[rSCAN] NbW (P4/nmm, tetragonal): mean density of states in a window of roughly ±0.2 eV centred on E_F = 0.642 states/eV per atom